Simulation summary

## Al0.077Sc0.923N (Fm-3m, cubic), random-alloy phase
hybrid DFT (HSE06) results
theoretical band gap with SOC: 1.05 eV
smallest vertical energy gap at the Brillouin-zone points calculated: 2.21 eV
theoretical bandgap bowing coefficient b: 3.58 eV

## Ca2Ga0.214Al1.786O5 (Ima2, orthorhombic), random-alloy phase
hybrid DFT (HSE06) results
theoretical band gap with SOC: 5.17 eV
theoretical bandgap bowing coefficient b: -0.05 eV